Formula & System & Method & Remark & Adsorption energy, defined as E(adsorbate/surface) − E(surface) − E(free adsorbate) [eV] \\
\hline
Hf(NMe2)4 adsorbed on bare monoclinic HfO2(-111) & 0.76 intact molecules per nm² & r2SCAN+rVV10 & not checked against measurements & -3.91 \\